Relaxed structures from a DFT study of Ge on Sb's site at the Ga core of the 30° Shockley partial in GaSb (F-43m)

They can include metastable forms and reference structures, such as a clean host or a free molecule. Learned potentials proposed many of the starting structures, and made any amorphous part.

The defect in the perfect supercell (Ga288GeSb287), relaxed in r2SCAN:
576
Lattice="22.5373 -21.2484 0 22.5373 21.2484 0 0 0 17.3492" pbc="T T T"
Sb 22.536 -18.592 -0.001
Ga 25.04 -17.705 -0.001
Sb 17.529 -15.052 0
Sb 25.043 -15.049 -0.001
Ga 20.033 -14.166 0
Ga 27.547 -14.161 -0.002
Sb 12.521 -11.51 0
Sb 20.035 -11.509 0
Sb 27.553 -11.506 -0.001
Ga 15.025 -10.624 0
Ga 22.54 -10.624 0
Sb 15.026 -7.967 0
Sb 22.542 -7.968 0
Ga 10.015 -7.082 0
Ga 17.531 -7.082 0
Ga 25.049 -7.087 -0.001
Sb 10.016 -4.424 -0.001
Sb 17.531 -4.424 0
Sb 25.049 -4.429 -0.001
Ga 5.005 -3.54 -0.001
Ga 12.52 -3.538 0
Ga 20.036 -3.541 0
Sb 5.008 -0.883 -0.001
Sb 12.521 -0.881 -0.001
Sb 20.035 -0.884 -0.001
Sb 27.551 -0.892 -0.001
Sb 35.059 -0.895 -0.002
Sb 42.567 -0.887 -0.001
Ga 7.511 0.005 -0.001
Ga 15.024 0.006 0
Ga 22.541 -0.001 0
Ga 30.056 -0.009 -0.001
Sb 7.513 2.662 -0.001
Sb 15.023 2.663 -0.001
Sb 22.539 2.656 -0.001
Sb 30.052 2.65 0
Sb 37.562 2.653 -0.001
Ga 17.528 3.547 -0.001
Ga 25.043 3.539 0
Ga 32.555 3.537 0
Ga 40.064 3.539 -0.001
Ga 10.016 3.552 -0.001
Sb 25.042 6.196 -0.001
Sb 32.555 6.195 0
Ga 20.03 7.086 0
Ga 27.546 7.08 0
Ga 35.058 7.081 0
Sb 27.545 9.738 -0.001
Ga 15.008 10.636 0.004
Ga 22.532 10.624 -0.001
Ga 30.049 10.623 0
Sb 22.533 13.281 -0.002
Sb 30.049 13.281 -0.001
Ga 25.036 14.165 -0.001
Sb 25.039 16.822 -0.001
Ga 20.024 17.703 -0.001
Ga 22.533 21.247 -0.001
Sb 33.795 -7.959 2.128
Ga 28.822 -7.093 2.148
Ga 31.318 -3.565 2.149
Ga 21.283 -17.707 2.168
Sb 21.286 -15.05 2.168
Sb 28.8 -15.046 2.167
Ga 16.277 -14.167 2.169
Ga 23.79 -14.165 2.168
Sb 16.278 -11.509 2.168
Sb 23.793 -11.508 2.168
Sb 31.308 -11.499 2.159
Ga 11.268 -10.625 2.169
Ga 18.782 -10.624 2.169
Ga 26.298 -10.624 2.166
Sb 11.269 -7.967 2.168
Sb 18.784 -7.967 2.169
Sb 26.309 -7.968 2.164
Ga 13.773 -7.082 2.169
Ga 21.289 -7.084 2.169
Ga 36.303 -7.1 2.156
Sb 6.259 -4.425 2.168
Sb 13.773 -4.424 2.168
Sb 21.289 -4.427 2.168
Sb 28.807 -4.434 2.165
Sb 36.304 -4.437 2.159
Ga 8.763 -3.539 2.168
Ga 16.278 -3.539 2.169
Ga 23.796 -3.545 2.168
Ga 38.804 -3.549 2.165
Sb 1.25 -0.885 2.167
Sb 8.764 -0.881 2.168
Sb 16.277 -0.881 2.168
Sb 23.793 -0.887 2.168
Sb 31.308 -0.902 2.164
Sb 38.812 -0.89 2.167
Ga 3.753 0.002 2.168
Ga 11.268 0.006 2.168
Ga 18.783 0.002 2.169
Ga 26.299 -0.005 2.168
Ga 33.807 -0.009 2.165
Ga 41.314 -0.003 2.168
Sb 3.756 2.658 2.168
Sb 11.268 2.663 2.167
Sb 18.781 2.659 2.167
Sb 26.296 2.653 2.168
Sb 33.807 2.65 2.168
Sb 41.318 2.655 2.168
Ga 6.26 3.546 2.168
Ga 21.286 3.542 2.168
Ga 28.8 3.536 2.169
Ga 36.309 3.537 2.168
Ga 13.77 3.554 2.166
Sb 13.767 6.211 2.161
Sb 21.284 6.199 2.167
Sb 28.799 6.195 2.168
Sb 36.311 6.196 2.168
Ga 8.766 7.095 2.166
Ga 16.273 7.089 2.167
Ga 23.789 7.082 2.168
Ga 31.302 7.08 2.169
Sb 16.272 9.744 2.164
Sb 23.787 9.739 2.167
Sb 31.302 9.738 2.168
Ga 11.28 10.636 2.156
Ga 18.774 10.626 2.168
Ga 26.291 10.623 2.168
Sb 18.769 13.282 2.161
Sb 26.291 13.28 2.167
Ga 21.274 14.164 2.166
Ga 28.795 14.166 2.168
Sb 21.281 16.821 2.166
Ga 23.784 17.706 2.168
Sb 22.537 -18.592 4.337
Ga 25.04 -17.706 4.337
Sb 17.529 -15.051 4.337
Sb 25.043 -15.049 4.337
Ga 20.033 -14.166 4.337
Ga 27.547 -14.163 4.336
Sb 12.521 -11.51 4.337
Sb 20.035 -11.509 4.337
Sb 27.55 -11.507 4.336
Ga 15.025 -10.624 4.338
Ga 22.54 -10.624 4.338
Ga 30.057 -10.624 4.332
Sb 15.026 -7.967 4.337
Sb 22.544 -7.968 4.336
Sb 30.056 -7.968 4.333
Ga 10.015 -7.082 4.337
Ga 17.531 -7.082 4.338
Ga 25.052 -7.087 4.333
Ga 32.565 -7.093 4.317
Sb 10.016 -4.424 4.337
Sb 17.531 -4.424 4.337
Sb 25.048 -4.43 4.336
Sb 32.556 -4.434 4.333
Sb 40.062 -4.429 4.334
Ga 35.06 -3.552 4.331
Ga 5.005 -3.541 4.337
Ga 12.52 -3.538 4.337
Ga 20.037 -3.541 4.338
Ga 27.555 -3.55 4.334
Sb 5.007 -0.883 4.336
Sb 12.52 -0.881 4.336
Sb 20.035 -0.884 4.337
Sb 27.551 -0.891 4.336
Sb 35.058 -0.892 4.335
Sb 42.568 -0.887 4.336
Ga -0.003 -0.001 4.337
Ga 7.511 0.003 4.337
Ga 15.024 0.006 4.336
Ga 22.541 -0.002 4.338
Ga 30.057 -0.012 4.333
Ga 37.56 -0.005 4.336
Sb 30.053 2.648 4.336
Sb 7.512 2.66 4.337
Sb 15.023 2.663 4.335
Sb 22.539 2.656 4.337
Sb 37.562 2.653 4.337
Ga 10.016 3.548 4.337
Ga 17.528 3.545 4.337
Ga 25.044 3.539 4.338
Ga 32.555 3.536 4.337
Ga 40.065 3.539 4.337
Sb 10.016 6.204 4.335
Sb 17.527 6.201 4.335
Sb 25.042 6.196 4.337
Sb 32.555 6.195 4.337
Ga 12.52 7.091 4.336
Ga 20.031 7.084 4.336
Ga 27.546 7.08 4.338
Ga 35.058 7.081 4.337
Sb 12.518 9.746 4.332
Sb 20.031 9.741 4.335
Sb 27.545 9.738 4.337
Ga 15.022 10.625 4.336
Ga 22.534 10.624 4.337
Ga 30.048 10.623 4.337
Sb 15.02 13.282 4.333
Sb 22.532 13.281 4.334
Sb 30.048 13.281 4.337
Ga 17.522 14.162 4.335
Ga 25.036 14.165 4.336
Sb 25.038 16.822 4.336
Ga 20.027 17.704 4.336
Ga 21.284 -17.707 6.506
Sb 21.286 -15.05 6.506
Sb 28.799 -15.047 6.506
Ga 16.277 -14.167 6.506
Ga 23.791 -14.165 6.506
Sb 16.278 -11.509 6.506
Sb 23.793 -11.508 6.506
Sb 31.304 -11.505 6.506
Ga 11.268 -10.625 6.506
Ga 18.782 -10.624 6.506
Ga 26.299 -10.625 6.507
Sb 11.268 -7.967 6.505
Sb 18.785 -7.967 6.506
Sb 26.3 -7.969 6.506
Sb 33.804 -7.966 6.505
Ga 13.773 -7.082 6.506
Ga 21.292 -7.084 6.507
Ga 28.808 -7.089 6.507
Ga 36.309 -7.089 6.506
Sb 6.259 -4.425 6.505
Sb 13.773 -4.424 6.505
Sb 21.29 -4.427 6.506
Sb 28.804 -4.431 6.506
Sb 36.308 -4.43 6.505
Ga 31.31 -3.552 6.506
Ga 8.762 -3.539 6.506
Ga 16.278 -3.538 6.506
Ga 23.796 -3.545 6.506
Ga 38.811 -3.547 6.505
Sb 1.25 -0.885 6.505
Sb 8.764 -0.882 6.505
Sb 16.277 -0.88 6.505
Sb 23.794 -0.888 6.505
Sb 31.306 -0.893 6.506
Sb 38.813 -0.889 6.505
Ga 3.754 0.001 6.506
Ga 11.268 0.005 6.506
Ga 18.782 0.002 6.506
Ga 26.3 -0.006 6.506
Ga 33.809 -0.008 6.506
Ga 41.315 -0.003 6.506
Sb 3.756 2.658 6.505
Sb 11.268 2.662 6.505
Sb 18.781 2.658 6.505
Sb 26.297 2.652 6.506
Sb 33.807 2.651 6.506
Sb 41.318 2.655 6.505
Ga 6.26 3.545 6.506
Ga 13.772 3.547 6.506
Ga 21.286 3.542 6.506
Ga 28.802 3.534 6.506
Ga 36.31 3.538 6.506
Sb 13.771 6.203 6.505
Sb 21.284 6.199 6.505
Sb 28.799 6.193 6.505
Sb 36.311 6.196 6.506
Ga 8.766 7.088 6.506
Ga 16.275 7.086 6.506
Ga 23.788 7.082 6.506
Ga 31.302 7.08 6.506
Sb 16.275 9.742 6.505
Sb 23.788 9.739 6.505
Sb 31.302 9.738 6.505
Ga 11.272 10.627 6.506
Ga 18.778 10.624 6.505
Ga 26.291 10.623 6.506
Sb 18.777 13.281 6.505
Sb 26.29 13.28 6.505
Ga 21.28 14.164 6.506
Ga 28.794 14.166 6.506
Sb 21.282 16.821 6.505
Ga 23.785 17.706 6.505
Sb 22.537 -18.592 8.674
Ga 25.041 -17.706 8.675
Sb 17.53 -15.051 8.674
Sb 25.043 -15.049 8.675
Ga 20.034 -14.166 8.675
Ga 27.547 -14.163 8.676
Sb 12.521 -11.51 8.674
Sb 20.035 -11.509 8.675
Sb 27.551 -11.507 8.676
Ga 15.025 -10.624 8.675
Ga 22.54 -10.624 8.675
Ga 30.058 -10.624 8.681
Sb 15.026 -7.967 8.674
Sb 22.545 -7.968 8.676
Sb 30.057 -7.968 8.678
Ga 10.015 -7.082 8.675
Ga 17.531 -7.082 8.674
Ga 25.053 -7.087 8.68
Ga 32.567 -7.094 8.694
Sb 10.016 -4.424 8.674
Sb 17.531 -4.424 8.674
Sb 25.048 -4.429 8.675
Sb 32.557 -4.435 8.679
Sb 40.062 -4.429 8.676
Ga 35.061 -3.552 8.681
Ga 5.005 -3.54 8.674
Ga 12.52 -3.538 8.675
Ga 20.037 -3.542 8.675
Ga 27.555 -3.55 8.679
Sb 5.007 -0.883 8.674
Sb 12.52 -0.881 8.674
Sb 20.035 -0.884 8.674
Sb 27.551 -0.891 8.675
Sb 35.059 -0.892 8.676
Sb 42.568 -0.886 8.674
Ga -0.003 0 8.675
Ga 7.511 0.003 8.675
Ga 15.024 0.006 8.675
Ga 22.541 -0.002 8.675
Ga 30.057 -0.012 8.679
Ga 37.56 -0.005 8.676
Sb 30.053 2.648 8.676
Sb 7.512 2.66 8.675
Sb 15.023 2.663 8.676
Sb 22.539 2.655 8.674
Sb 37.562 2.653 8.674
Ga 10.016 3.548 8.675
Ga 17.528 3.545 8.675
Ga 25.044 3.539 8.675
Ga 32.555 3.536 8.675
Ga 40.065 3.539 8.675
Sb 10.016 6.204 8.676
Sb 17.527 6.201 8.675
Sb 25.042 6.196 8.674
Sb 32.554 6.195 8.674
Ga 12.521 7.09 8.676
Ga 20.031 7.084 8.674
Ga 27.546 7.08 8.674
Ga 35.058 7.08 8.675
Sb 12.519 9.744 8.678
Sb 20.031 9.741 8.675
Sb 27.545 9.738 8.674
Ga 15.023 10.625 8.676
Ga 22.534 10.624 8.674
Ga 30.048 10.623 8.675
Sb 15.02 13.281 8.678
Sb 22.532 13.281 8.676
Sb 30.048 13.281 8.674
Ga 17.523 14.162 8.676
Ga 25.036 14.165 8.675
Sb 25.039 16.822 8.674
Ga 20.027 17.704 8.675
Ga 21.284 -17.707 10.843
Sb 21.287 -15.05 10.843
Sb 28.8 -15.046 10.845
Ga 16.277 -14.167 10.843
Ga 23.791 -14.165 10.844
Sb 16.278 -11.509 10.843
Sb 23.793 -11.508 10.844
Ga 11.268 -10.625 10.843
Ga 18.782 -10.624 10.844
Ga 26.299 -10.624 10.847
Sb 11.269 -7.967 10.842
Sb 18.784 -7.967 10.843
Sb 26.31 -7.968 10.848
Ga 13.773 -7.082 10.843
Ga 21.289 -7.084 10.844
Sb 6.259 -4.425 10.843
Sb 13.773 -4.424 10.843
Sb 21.289 -4.427 10.843
Sb 28.807 -4.434 10.846
Ga 8.763 -3.539 10.843
Ga 16.278 -3.539 10.843
Ga 23.796 -3.545 10.845
Ga 38.805 -3.549 10.846
Sb 1.25 -0.885 10.843
Sb 8.764 -0.881 10.843
Sb 16.277 -0.882 10.843
Sb 23.793 -0.887 10.843
Sb 31.308 -0.902 10.847
Sb 38.812 -0.89 10.844
Ga 3.754 0.002 10.843
Ga 11.268 0.005 10.844
Ga 18.783 0.002 10.844
Ga 26.299 -0.005 10.845
Ga 33.808 -0.009 10.847
Ga 41.314 -0.003 10.844
Sb 3.756 2.658 10.843
Sb 11.268 2.662 10.844
Sb 18.781 2.658 10.843
Sb 26.296 2.653 10.843
Sb 33.807 2.651 10.843
Sb 41.318 2.655 10.843
Ga 6.26 3.546 10.844
Ga 21.286 3.542 10.843
Ga 28.8 3.536 10.844
Ga 36.31 3.537 10.844
Ga 13.77 3.554 10.846
Sb 21.284 6.199 10.843
Sb 28.799 6.195 10.843
Sb 36.311 6.195 10.843
Ga 8.766 7.094 10.847
Ga 16.273 7.089 10.844
Ga 23.788 7.082 10.843
Ga 31.302 7.08 10.843
Sb 16.271 9.744 10.848
Sb 23.788 9.739 10.843
Sb 31.302 9.738 10.843
Ga 18.774 10.625 10.843
Ga 26.291 10.623 10.843
Sb 18.769 13.281 10.85
Sb 26.292 13.28 10.842
Ga 21.274 14.164 10.845
Ga 28.795 14.166 10.843
Sb 21.281 16.821 10.843
Ga 23.784 17.706 10.843
Sb 31.309 -11.499 10.852
Sb 33.794 -7.959 10.884
Ga 28.823 -7.093 10.863
Ga 36.303 -7.101 10.854
Sb 36.305 -4.437 10.852
Ga 31.318 -3.565 10.863
Sb 13.767 6.211 10.85
Ga 11.281 10.636 10.855
Sb 22.537 -18.592 13.012
Ga 25.04 -17.705 13.012
Sb 17.529 -15.052 13.012
Sb 25.044 -15.049 13.012
Ga 20.033 -14.166 13.012
Ga 27.548 -14.16 13.014
Sb 12.521 -11.51 13.011
Sb 20.035 -11.509 13.012
Sb 27.553 -11.505 13.013
Ga 15.025 -10.625 13.012
Ga 22.54 -10.625 13.013
Ga 30.057 -10.613 13.028
Sb 15.026 -7.967 13.011
Sb 22.543 -7.968 13.012
Sb 30.098 -7.96 13.023
Ga 10.015 -7.082 13.012
Ga 17.531 -7.082 13.012
Ga 25.05 -7.087 13.014
Sb 32.562 -4.475 13.022
Sb 10.016 -4.424 13.011
Sb 17.531 -4.425 13.012
Sb 25.049 -4.429 13.012
Sb 40.06 -4.431 13.014
Ga 27.557 -3.551 13.017
Ga 35.049 -3.556 13.027
Ga 5.005 -3.54 13.012
Ga 12.52 -3.539 13.012
Ga 20.036 -3.541 13.012
Sb 5.008 -0.883 13.011
Sb 12.521 -0.881 13.011
Sb 20.035 -0.884 13.012
Sb 27.551 -0.892 13.012
Sb 35.058 -0.896 13.013
Sb 42.568 -0.887 13.012
Ga 7.511 0.005 13.012
Ga 15.025 0.005 13.012
Ga 22.541 -0.001 13.012
Ga 30.056 -0.009 13.013
Ga 37.558 -0.007 13.014
Sb 30.052 2.65 13.011
Sb 7.513 2.662 13.012
Sb 15.024 2.662 13.012
Sb 22.539 2.656 13.011
Sb 37.562 2.652 13.012
Ga 17.528 3.546 13.012
Ga 25.043 3.539 13.012
Ga 32.555 3.536 13.012
Ga 40.065 3.539 13.012
Ga 10.016 3.552 13.012
Sb 10.018 6.208 13.015
Sb 17.526 6.202 13.012
Sb 25.042 6.196 13.011
Sb 32.555 6.195 13.011
Ga 12.515 7.113 13.019
Ga 20.03 7.086 13.012
Ga 27.546 7.08 13.012
Ga 35.058 7.08 13.012
Sb 20.029 9.742 13.012
Sb 27.545 9.738 13.011
Sb 12.502 9.768 13.043
Ga 15.007 10.637 13.009
Ga 22.532 10.624 13.012
Ga 30.049 10.623 13.012
Sb 14.994 13.291 13.043
Sb 22.533 13.281 13.011
Sb 30.049 13.281 13.011
Ga 17.5 14.159 13.018
Ga 25.037 14.165 13.011
Sb 25.039 16.823 13.011
Ga 20.024 17.704 13.012
Ga 22.533 21.248 13.012
Ga 32.649 -7.153 13.171
Ga 21.282 -17.709 15.18
Sb 21.285 -15.052 15.18
Sb 28.807 -15.039 15.181
Ga 16.277 -14.167 15.181
Ga 23.789 -14.165 15.181
Sb 16.278 -11.509 15.18
Sb 23.792 -11.509 15.181
Sb 31.342 -11.48 15.18
Ga 11.268 -10.625 15.18
Ga 18.782 -10.624 15.181
Ga 26.297 -10.625 15.181
Ga 33.807 -10.429 15.18
Sb 11.269 -7.967 15.18
Sb 18.784 -7.967 15.18
Sb 26.304 -7.968 15.181
Ge 33.81 -7.968 15.18
Ga 36.127 -7.15 15.179
Ga 13.773 -7.082 15.181
Ga 21.29 -7.084 15.181
Ga 28.816 -7.101 15.181
Sb 36.3 -4.473 15.179
Sb 6.259 -4.425 15.18
Sb 13.773 -4.424 15.18
Sb 21.289 -4.427 15.18
Sb 28.813 -4.438 15.18
Ga 31.323 -3.556 15.181
Ga 38.79 -3.56 15.18
Ga 8.763 -3.539 15.18
Ga 16.278 -3.539 15.181
Ga 23.795 -3.545 15.181
Sb 1.251 -0.884 15.18
Sb 8.764 -0.882 15.18
Sb 16.277 -0.881 15.18
Sb 23.793 -0.887 15.18
Sb 31.306 -0.896 15.181
Sb 38.808 -0.898 15.18
Ga 3.755 0.004 15.18
Ga 11.268 0.006 15.18
Ga 18.782 0.002 15.181
Ga 26.299 -0.005 15.181
Ga 33.808 -0.008 15.181
Ga 41.309 -0.007 15.18
Sb 3.758 2.661 15.18
Sb 11.268 2.663 15.18
Sb 18.781 2.659 15.18
Sb 26.296 2.653 15.18
Sb 33.807 2.651 15.18
Sb 41.316 2.652 15.18
Ga 21.286 3.543 15.18
Ga 28.801 3.536 15.181
Ga 36.31 3.538 15.18
Ga 6.262 3.552 15.18
Ga 13.771 3.552 15.18
Sb 13.769 6.208 15.18
Sb 21.284 6.199 15.18
Sb 28.799 6.194 15.18
Sb 36.311 6.196 15.18
Ga 8.771 7.114 15.181
Ga 16.272 7.095 15.18
Ga 23.788 7.082 15.18
Ga 31.302 7.08 15.18
Sb 16.265 9.749 15.18
Sb 23.787 9.739 15.18
Sb 31.302 9.738 15.18
Ga 18.769 10.626 15.18
Ga 26.291 10.623 15.18
Sb 18.773 13.282 15.18
Sb 26.291 13.28 15.18
Ga 21.276 14.164 15.18
Ga 28.795 14.166 15.18
Sb 21.282 16.822 15.179
Ga 23.785 17.707 15.18
Ga 32.65 -7.153 17.191
Ga 30.056 -10.614 17.333
Sb 30.098 -7.961 17.338
Sb 32.563 -4.475 17.338
Sb 40.06 -4.431 17.346
Ga 27.557 -3.551 17.345
Ga 35.051 -3.556 17.333
Ga 37.558 -0.006 17.347
Sb 10.018 6.208 17.346
Sb 17.526 6.203 17.347
Ga 12.515 7.114 17.342
Sb 20.028 9.742 17.347
Sb 12.503 9.769 17.315
Sb 14.993 13.29 17.315
Ga 17.499 14.159 17.343
